Simulation summary

When Hf4Zr3Sn in Pmm2 is calculated with MACE-MPA-0 (machine-learned potential), the K_0 is 98 GPa.